Computed values

t-BaTiO3, 180° domain wall, (100) wall plane, at -0.5% biaxial strain perpendicular to the polar axis; r2SCAN+rVV10 (remark: not checked against measurements); computed band-gap energy (of a single domain, on the supercell's k-mesh) 2.3 eV; computed band-gap energy (with the walls, on the supercell's k-mesh) 2.3 eV; valence-band offset relative to a single domain 0.00 eV; conduction band minimum relative to that of a single domain -0.01 eV
amorphous In-Ga-Zn-O (In:Ga:Zn = 10:1:1), O atom (bonded to 4 In; 3.83 Å from the defect) at interstitial H (charge -1; as a hydroxyl; nearest metals Ga at 2.4 Å, In at 2.8 Å, In at 3.0 Å, In at 3.1 Å and In at 3.1 Å); HSE06 on r2SCAN geometries (remark: such values missed their lab check; a learned potential made the glass; metals trap two of the electrons, and in HSE06 such forms are almost never as stable as charge +1; includes a lasting rearrangement of the glass); ¹⁷O quadrupolar coupling constant C_Q 2.39 MHz
SiH2Cl2 on the rutile TiO2 (110) surface, bare, coverage 0.87 per nm², reacted: split into SiHCl2 (on O and Ti) and H (on O), 1 Si-H bond opened; r2SCAN+rVV10 (remark: not checked against measurements; electrons probably enter the slab's conduction band, so it's sensitive to the cell and method; depends on the slab's thickness; other products may be lower); reactive chemisorption energy, gas-phase reference (negative = exothermic) -1.82 eV
gaseous GaPhCl2, name: dichloro(phenyl)gallium; ωB97M-V//ωB97X-D3(BJ) (remark: not checked against measurements); IP_vert 9.61 eV; adiabatic ionization potential 9.29 eV; electron affinity (vertical) 0.20 eV; AEA 1.27 eV; vertical detachment energy (VDE) of the anion 2.48 eV
gaseous AuS, name: gold monosulfide; ωB97M-V//ωB97X-D3(BJ); 2S+1 (ground state) 2
amorphous In-Ga-Zn oxide (In:Ga:Zn = 2:1:2), O atom (neighbours Ga at 1.82 Å (which has 4 O), Zn at 2.01 Å (4 O), In at 2.08 Å (4 O); 2.77 Å from the defect) at an O vacancy (charge +2; the missing O was bonded to 1 Ga and 3 Zn; nearest metals Ga at 2.1 Å, Zn at 2.2 Å, Zn at 2.3 Å, Zn at 2.7 Å and Zn at 3.2 Å); HSE06 on r2SCAN geometries (remark: such values missed their lab check; a learned potential made the glass; includes a lasting rearrangement of the glass); ¹⁷O quadrupolar coupling constant C_Q 5.44 MHz; ηQ 0.83
wurtzite GaN [P63mc], Ge on Ga's site next to a vacancy of Ga, charge -1, spin 1/2, about Cs symmetry, nucleus: N with 4 Ga at 1.94 to 1.97 Å, 2.97 Å from the atom with the most spin; DFT-HSE06; isotropic ¹⁴N hfcc 4.86 MHz; axial part b of the ¹⁴N hyperfine interaction (A∥ = a_iso + 2b) 2.16 MHz; quadrupolar coupling constant CQ for nitrogen-14 0.13 MHz; quadrupolar asymmetry parameter ηQ 0.46; Voronoi atomic spin population ρ 0.037 electrons; spin-up minus spin-down s occupation in the atom's PAW sphere 0.002 electrons
monoclinic hafnia, Rh in an interstitial position, charge +3, atom: Hf with 7 O at 2.03 to 2.29 Å and 1 Rh at 2.59 Å, 2.6 Å from the defect; HSE06 ΔSCF on r2SCAN geometries (remark: such values missed their lab check, which had only other elements; the frozen core may make Hf's shifts 10 to 20% too large); Hf 4f BE shift vs. pristine crystal 0.55 eV
Si2H6* + Br* → SiH3SiH2* + HBr* on Si-terminated Mo3Si(110); harmonic transition-state theory on RPBE//rev-vdW-DF2 (remark: an adsorbate has partly split); log10 of the forward reaction rate per site in s⁻¹ at unit coverages and 200 °C 4.2; log10 of the forward reaction rate per site in s⁻¹ at unit coverages and 300 °C 5.9; log10 of the forward reaction rate per site in s⁻¹ at unit coverages and 400 °C 7.2; log10 of the reverse rate coefficient in s⁻¹ per surface site at 300 °C, for unit coverages of the reacting species 10.3
h-BN [P63/mmc], Rh on B's site, in the growth that favours it most, with chemical potentials relative to the elements of 0 eV for Rh and -1.77 eV for B; r2SCAN+rVV10 with HSE06 band edges (remark: not converged with the cell's size; not checked against measurements); formation energy E_f of the defect with charge +1 for a Fermi level at the top of the valence band 4.36 eV; formation energy E_f of the defect with charge 0 for a Fermi level at the top of the valence band 5.75 eV; formation energy E_f of the defect with charge -1 for a Fermi level at the top of the valence band 9.52 eV; formation energy E_f of the defect with charge -2 for a Fermi level at the top of the valence band 14.26 eV; energy of defect formation with the Fermi level at the gap centre 5.75 eV
α-cristobalite SiO2(101) with 4.9 Q³ silanols/nm², surface O atom (bonded to H and Si, and to Hf of the adsorbate; level with the adsorbate-free surface's top heavy atom) beside the adsorbed product of the step O-Hf(NEtMe)3* + iPrOH → O-Hf(NEtMe)2(OiPr)* + HNEtMe (earlier: Hf(NEtMe)4 binds at O-H and loses NEtMe as HNEtMe), at a coverage of 0.61/nm²; r2SCAN on r2SCAN+rVV10 geometries (remark: the product may have lower forms); atoms-in-molecules (AIM) charge on O in the ground state -1.49 e; Bader atomic charge q(O) in the core-hole final state, hole charge counted -0.91 e
reaction SiBr2Cl* → SiBr2* + Cl* on Si-terminated ZrSi2(021) (axes c < a < b); optB88-vdW//rev-vdW-DF2 (remark: not checked against measurements); reaction energy with each species adsorbed separately -0.63 eV
V_O near the a-HfO2/a-In3GaZn2O8 interface, site in the amorphous In3GaZn2O8 film, 1.7 Å off interface 1, bonds to 1 gallium, 2 indium and 1 zinc; DFT-HSE06 (remark: one site in one model; a metastable level; the glass itself may hold the carrier; this method missed its lab check; includes rebonding); unrelaxed trap level (+1 → 0, initial-state geometry) above the valence band top of amorphous In3GaZn2O8 2.58 eV; ionic relaxation energy in charge state 0 after a vertical transition from charge state +1 1.15 eV; unrelaxed trap level (0 → +1, initial-state geometry) above the valence band top of amorphous In3GaZn2O8 0.09 eV; ionic relaxation energy in charge state +1 after a vertical transition from charge state 0 1.34 eV; configuration-coordinate difference ΔQ between the +1 and 0 charge states 8.0 amu^½ Å
the gas-phase dissociative electron attachment e⁻ + WCl3Br → WCl2Br + Cl⁻; r2SCAN-D4//ωB97X-D3(BJ) (remark: not checked against measurements); thermochemical threshold at 0 K 0.47 eV
bare NiSi(010), in the setting Pnma, whose b is the shortest axis, N atom (bonded to 2 H and C) of intact adsorbed aniline, coverage 0.89 per nm²; PBEsol ΔSCF on r2SCAN+rVV10 geometries (remark: its lab check passed, but had no case like this; the thin slab distorts; the surface is metastable, as it has a lower form); Fermi-referenced N 1s XPS binding energy calibrated to a single measured peak 399.91 eV
Hf_Mo defect in a free-standing 2H-MoTe2 monolayer; DFT-HSE06 (remark: a lower bound, as the guest's own compounds aren't counted; not checked against measurements); neutral-state formation energy at Mo-rich chemical potentials, with hexagonal close-packed hafnium as the Hf source -0.73 eV; neutral-state formation energy at Te-rich chemical potentials, with hexagonal close-packed hafnium as the Hf source -1.73 eV
AlH(CH3)Cl* → AlH(CH3)* + Cl* on Al/Ir-terminated IrAl(110); RPBE//rev-vdW-DF2; transition-state energy referenced to the vapor-phase reactant -1.99 eV
gas-phase reaction Pt(dmamp)2 → Pt(dmamp) + dmamp, dmamp: 1-dimethylamino-2-methyl-2-propoxo; a collision-limit estimate on ωB97M(2)//PBE0-D3(BJ) (remark: not checked against measurements; far from the other functionals); log10 of the upper-bound first-order rate constant (s⁻¹) in the high-pressure limit at 200 °C -37.9; log10 of the upper-bound first-order rate constant (s⁻¹) in the high-pressure limit at 300 °C -27.2; log10 of the upper-bound first-order rate constant (s⁻¹) in the high-pressure limit at 400 °C -19.7
InGaZnO4 [P2/m], Hf on In's site, with its cations ordered, in its lowest form at each charge; DFT-r2SCAN (remark: not checked against measurements); lowest principal value of the elastic dipole tensor for q = +1, EF = E_VBM (positive = expansive) -2.7 eV; intermediate principal value of the elastic dipole tensor (positive = expansive) for charge state +1, Fermi level at the VBM -0.1 eV; largest principal value of the elastic dipole tensor in charge state +1 with the Fermi level at the VBM (positive for lattice expansion) 3.1 eV
SiH(NMe2)3 adsorbed on bare Ru(0001), molecularly adsorbed at 0.99 per nm²; vdW-DF2 (remark: at best metastable, as a reacted form is lower in r2SCAN+rVV10); d_min(N_ads-Ru_surf) 2.53 Å
adsorbed HfCl4 on 4H-SiC(000-1):H with every surface C site bearing one H, molecularly adsorbed at 1.02 per nm²; RPBE-D3//r2SCAN+rVV10 (remark: not checked against measurements); adsorption energy (negative if bound) -0.47 eV
gas-phase dissociative ionization e⁻ + 1,4-C6H4(NH2)2 → C6H7N2⁺ (SMILES [NH]c1ccc(N)cc1) + H + 2 e⁻, parent molecule: 1,4-diaminobenzene; r2SCAN-D4//ωB97X-D3(BJ); thermochemical threshold at 0 K 10.24 eV
rutile TiO2 with 1 Al for Ti and 1 Cl for O in 8 formula units, lowest arrangement found, stress-free, space group Cm; HSE06 on r2SCAN+rVV10 geometries (remark: not checked against measurements); computed band-gap energy 3.6 eV
a-SiC:H (42 at.% H, Si40C44H60), one NO molecule; rev-vdW-DF2 on r2SCAN+rVV10 geometries (remark: not checked against measurements; the glass is a bond-switching model; the search can miss sites where the gas takes an electron or reacts; for the intact gas, which may also react with the glass; in some cells the gas is partly an ion, which semilocal DFT favours, or the barrier is only a lower bound for its path, or a lower path may be missing, or what the saddle joins is unconfirmed, or the top is approximate, as no saddle converged); activation energy for permeation, from the gas phase to the top of the easiest path through the glass (median of 5 cells) 1.24 eV; overall diffusion barrier along the optimal minimum-energy path (MEP) through the glass, referenced to the lowest-energy site (5-cell median) 1.47 eV
bare (100)-oriented silicon surface with asymmetric dimers in a primitive (2×2) pattern, C atom (bonded to 3 C) of intact adsorbed Pt(MeCp)Me3, at a coverage of 0.85/nm²; HSE06 ΔSCF on r2SCAN+rVV10 geometries (remark: its lab check passed, but had no case like this; partly dissociated, with a bond stretched by over 18%; at best metastable, as a reacted form is lower; less sure, as electrons probably drifted into a level that the hole pulls down); C 1s core ionization energy (relative to the vacuum level of the surface with no adsorbate, calibrated using one experimental peak) 289.58 eV
amorphous Al2O3 with 7.2 OH per nm², O atom (bonded to C, and to Al of the surface) of intact adsorbed HCOOH, coverage 0.90 per nm²; r2SCAN ΔSCF on r2SCAN+rVV10 geometries (remark: one small patch, and a learned potential made the glass; the surface is metastable, as it has a lower form; at best metastable, as a reacted form is lower); O 1s core ionization energy (relative to the vacuum level of the surface with no adsorbate, calibrated using one experimental peak) 538.88 eV; ΔBE(O 1s) vs. the substrate peak 2.84 eV; O 1s core-level shift excluding final-state screening, relative to the same line of the substrate 2.05 eV; relaxation contribution to the O 1s chemical shift with respect to the substrate peak 0.79 eV
gaseous MoHCpI(CO)(NO); ωB97X-D3(BJ); electric dipole moment 5.23 D
the reaction CH3NCH* → CH2NCH* + H* on Si-terminated TaSi2(10-12); RPBE//rev-vdW-DF2 (remark: not checked against measurements; the surface itself rearranges); reaction energy with each species adsorbed separately 0.11 eV
gas-phase dissociative electron attachment e⁻ + SnEt4 → SnEt3 + C2H5⁻; r2SCAN-D4//ωB97X-D3(BJ) (remark: not checked against measurements); thermochemical threshold at 0 K 2.87 eV
Hg-Tl compound Hg3Tl [Pm-3m, cubic], crystal structure from r2SCAN; PBEsol + Boltzmann transport with a constant relaxation time (remark: the same calculation in r2SCAN missed its lab check on Hall coefficients for a constant mean free path); low-field Hall coefficient R0 at T = 295 K -4.41 ×10⁻¹⁰ m³/C
near-interface Si vacancy at SiO2 on Si(001) (model 3), site with 4 bonded Si neighbours, 2.0 Å into Si from interface 2; DFT-HSE06 (remark: one site in one model; the defect moves or rebonds away from this site; this method missed its lab check); isotropic hyperfine coupling constant A_iso of the 29Si nucleus with the most spin density, charge state -1 -188.0 MHz
amorphous gallium-zinc oxide (1:5 Ga:Zn), Zn atom (bonded to 4 O; 3.40 Å from the defect) at an O vacancy holding one H (charge +1; as H on metal; the missing O was bonded to 1 Ga and 3 Zn; nearest metals Zn at 1.5 Å, Zn at 2.1 Å, Zn at 2.1 Å, Ga at 2.4 Å and Zn at 3.4 Å); LAK on r2SCAN geometries (remark: such values missed their lab check; a learned potential made the glass); C_Q (e²qQ/h) of ⁶⁷Zn 25.6 MHz